Calculated properties

Formula, System, Functional, Remark, Result
Mo((CH3)3CN) fragment adsorbed on the (321) surface of molybdenum, -, optB88-vdW//rev-vdW-DF2, the same calculation in rev-vdW-DF2 missed its lab check, "formation energy (against Mo(s), CH4(g), NH3(g) and H2(g)) 1.15 eV"
Me-amd adsorbed on Ru(0001) precovered with 9.8 O per nm², "1.02 nm² cell, Me-amd: N,N'-dimethylacetamidinate", optB88-vdW//rev-vdW-DF2, the same calculation in rev-vdW-DF2 missed its lab check on clean surfaces, "formation energy (against CH4(g), NH3(g) and H2(g)) 2.84 eV; change in adsorption energy from the clean surface (positive if weaker) 0.36 eV"
Al(acac) adsorbed on Rh(211), acac: acetylacetonate, RPBE//rev-vdW-DF2, the same calculation in rev-vdW-DF2 missed its lab check, "formation energy (against Al(s), CH4(g), H2O(g) and H2(g)) 3.26 eV"
CH2CHC on the Ni/Si-terminated NiSi(010) surface (b < a < c setting), -, optB88-vdW//rev-vdW-DF2, the same calculation in rev-vdW-DF2 missed its lab check, formation energy (against CH4(g) and H2(g)) 2.43 eV
N occupying the oxygen site in amorphous 1:1:2 In-Ga-Zn oxide, "on a threefold O site with Ga (1.80, 1.88 Å) and Zn (1.96 Å) neighbors in the defect-free host, Fermi energy at the conduction band edge, with respect to ½N2 and ½O2", hybrid DFT (HSE06), "a learned potential made the glass; not checked against measurements, and a related check on crystals missed; one site in one model", formation energy (charge +1) 5.81 eV; formation energy (charge -1) 3.45 eV
CCHCHO on Cu(111), -, r²SCAN+rVV10//rev-vdW-DF2, the same calculation in rev-vdW-DF2 missed its lab check, "formation energy (against CH4(g), H2O(g) and H2(g)) 5.39 eV"
IrF adsorbed on Ir(211) precovered with 3.7 N per nm², 1.09 nm² cell, RPBE//rev-vdW-DF2, the same calculation in rev-vdW-DF2 missed its lab check on clean surfaces, "formation energy (against Ir(s), HF(g) and H2(g)) 0.16 eV; change in adsorption energy from the clean surface (positive if weaker) 0.32 eV"
Ti(NH2)Cl4 adsorbed on N/Ti-terminated TiN(100), -, r²SCAN+rVV10//rev-vdW-DF2, the same calculation in rev-vdW-DF2 missed its lab check, "formation energy (against Ti(s), HCl(g), NH3(g) and H2(g)) -9.89 eV"
IrH(PF3)3 adsorbed on IrAl(110) exposing both Al and Ir atoms, -, optB88-vdW//rev-vdW-DF2, the same calculation in rev-vdW-DF2 missed its lab check, "formation energy (against Ir(s), HF(g), PH3(g) and H2(g)) -8.50 eV"
CH3C(CH)OH adsorbed on CoSi2(110) exposing both Co and Si atoms, -, rev-vdW-DF2, this method missed its lab check, "formation energy (against CH4(g), H2O(g) and H2(g)) 2.48 eV"
O-site F dopant in low-density a-InGaZnO4 (5.24 g/cc), "EF at the CB minimum, chemical potentials set to half the F2 and O2 energies, oxygen site previously 1.82 Å from Ga, 1.90 Å from Zn and 2.11 Å from In", DD-PBE0, a learned potential made the glass; not checked against measurements; one site in one model, formation energy (charge +1) -0.06 eV; formation energy (charge -1) -0.49 eV
amorphous indium gallium oxide (1:1 In:Ga) with one O replaced by Cl, "O site with d(O–Ga) = 2.02 Å and d(O–In) = 2.09, 2.17, 2.33 Å in the defect-free cell, εF at CBM, μ = ½E(Cl2) and ½E(O2)", DFT (r2SCAN), "a learned potential made the glass; not checked against measurements; one site in one model; the ion has left its site, so it's more like an interstitial near a neutral vacancy", formation energy (charge -1) 2.89 eV
V_O defect in the interface region of a-HfO2 on a-In2O3, "distance to interface 2 = 0.3 Å, in a-In2O3, neighbors 2 × Hf, 2 × In, EF − E_VBM(a-In2O3) = 0, μ from the O2 molecule", HISS, one site in one model; the defect moves or rebonds away from this site; not converged with the cell's size; a lower structure may be missing; not checked against measurements, formation energy (charge +2) -3.46 eV
SiHCl2 adspecies on the Si-terminated (011) surface of PtSi (cell axes b < a < c), -, r²SCAN+rVV10//rev-vdW-DF2, the same calculation in rev-vdW-DF2 missed its lab check, "formation energy (against HCl(g), SiH4(g) and H2(g)) -2.85 eV"
F occupying the oxygen site in amorphous 1:3:6 In-Ga-Zn oxide, "O site whose first shell was Zn (1.92, 1.97 Å), Ga (2.03 Å) and In (2.23 Å), electron chemical potential at the CBM, atomic chemical potentials set by ½F2 and ½O2", DD-PBE0, "a learned potential made the glass; not checked against measurements; one site in one model; the ion has left its site, so it's more like an interstitial near a neutral vacancy", formation energy (charge -1) -0.13 eV
F on O's site in amorphous In-Zn oxide (In:Zn = 1:2), "at an O site originally bonded to In at 2.11 Å, In at 2.13 Å, In at 2.26 Å, In at 2.32 Å, Fermi level at the conduction band minimum, against ½F2 and ½O2", hybrid DFT (HSE06), "a learned potential made the glass; not checked against measurements; one site in one model; the ion has left its site, so it's more like an interstitial near a neutral vacancy; includes a lasting rearrangement of the glass", formation energy (charge -1) 0.31 eV
interstitial O in amorphous In-Ga-Zn-O with an In:Ga:Zn atomic ratio of 2:1:2, "at a site where it rests at charge 0 as a peroxide ion, with O bonded to Ga at 1.88 Å, Zn at 2.01 Å, and O bonded to In at 2.12 Å, Zn at 2.16 Å, In at 2.50 Å, Fermi level at the conduction band minimum, against ½O2", DD-PBE0, "a learned potential made the glass; not checked against measurements, and a related check on crystals missed; one site in one model", formation energy (charge 0) 0.99 eV; formation energy (charge -2) -1.36 eV
V_O defect in the interface region of a-HfO2 on a-InGa3Zn2O8, "interface 1, depth 5.8 Å into a-HfO2, first shell of 4 Hf, Fermi energy at the a-InGa3Zn2O8 VBM, molecular O2 as reference", HISS, one site in one model; not converged with the cell's size; a lower structure may be missing; not checked against measurements, formation energy (charge +2) -4.14 eV
CH2CC adspecies on the Si-terminated (011) surface of IrSi (cell axes b < a < c), -, RPBE//rev-vdW-DF2, the same calculation in rev-vdW-DF2 missed its lab check, formation energy (against CH4(g) and H2(g)) 5.17 eV
an interstitial O2 molecule in amorphous In-Ga-Zn oxide (In:Ga:Zn = 2:1:3), "at a site beside a void where it rests at charge 0 as a triplet O2 molecule, with O bonded to no metal, and O bonded to Zn at 2.19 Å, Fermi level at the conduction band minimum, against O2 gas", hybrid DFT (HSE06), "a learned potential made the glass; not checked against measurements, and a related check on crystals missed; without dispersion; one site in one model", formation energy (charge 0) 1.36 eV; formation energy (charge -1) 0.43 eV; formation energy (charge -2) -0.06 eV
"oxygen interstitial defect in a-Ga-Zn-O, Ga/Zn = 5/1", "at a site where it rests at charge 0 as a peroxide ion, with O bonded to Ga at 1.90 Å, and O bonded to Ga at 1.92 Å, Ga at 2.01 Å, Fermi level at the conduction band minimum, against ½O2", hybrid DFT (HSE06), "a learned potential made the glass; not checked against measurements, and a related check on crystals missed; a single hole may be bound too weakly; one site in one model", formation energy (charge -1) 0.03 eV
"SiHOH/MoSi2(10-11) (hexagonal phase, Si termination)", -, rev-vdW-DF2, this method missed its lab check, "formation energy (against H2O(g), SiH4(g) and H2(g)) -1.82 eV"
molecular O2 at an interstitial site in a-In-Ga-O (In:Ga atomic ratio 1:2), "at a void-edge site hosting molecular O2 (S = 1) at q = 0, neither O coordinated to a metal, EF = EC, O2 gas reference", HSE06 (relaxed in HSE06), "a learned potential made the glass; not checked against measurements, and a related check on crystals missed; without dispersion; one site in one model", formation energy (charge 0) 1.69 eV; formation energy (charge -1) 0.53 eV; formation energy (charge -2) -0.28 eV
amorphous gallium zinc oxide (1:1 Ga:Zn) with one O replaced by N, "on a threefold O site with Ga (1.84, 1.86 Å) and Zn (1.94 Å) neighbors in the defect-free host, Fermi energy at the conduction band edge, with respect to ½N2 and ½O2", hybrid DFT (HSE06), "a learned potential made the glass; not checked against measurements, and a related check on crystals missed; a single hole may be bound too weakly; one site in one model", formation energy (charge 0) 4.53 eV
"oxygen interstitial defect in a-In-Zn-O, In/Zn = 1/1", "at a site where it rests at charge 0 as a peroxide ion, with O bonded to Zn at 2.04 Å, In at 2.19 Å, In at 2.21 Å, and O bonded to Zn at 2.16 Å, In at 2.23 Å, Fermi level at the conduction band minimum, against ½O2", DFT (r2SCAN), "a learned potential made the glass; not checked against measurements, and a related check on crystals missed; one site in one model", formation energy (charge 0) 0.70 eV
Si vacancy near the interface of SiO2 on 4H-SiC(11-20), "3.8 Å into the 4H-SiC from interface 2, at a site bonded to 4 C, Fermi level at the VBM of 4H-SiC, against Si", HISS, one site in one model; the defect moves or rebonds away from this site; not checked against measurements, formation energy (charge +2) 4.23 eV; formation energy (charge +1) 5.66 eV; formation energy (charge 0) 8.01 eV
N on O's site in amorphous In-Zn oxide (In:Zn = 5:1), "at an O site originally bonded to In at 2.04 Å, In at 2.11 Å, In at 2.15 Å, Fermi level at the conduction band minimum, against ½N2 and ½O2", hybrid DFT (HSE06), "a learned potential made the glass; not checked against measurements, and a related check on crystals missed; a single hole may be bound too weakly; one site in one model", formation energy (charge 0) 4.53 eV
amorphous gallium zinc oxide (1:5 Ga:Zn) with one O replaced by Cl, "O site initially coordinated by four Zn (1.90, 1.95, 1.99, 2.06 Å), Fermi level at the CBM, chemical potentials from ½Cl2 and ½O2", hybrid DFT (HSE06), a learned potential made the glass; not checked against measurements; one site in one model; includes a lasting rearrangement of the glass, formation energy (charge -1) 2.82 eV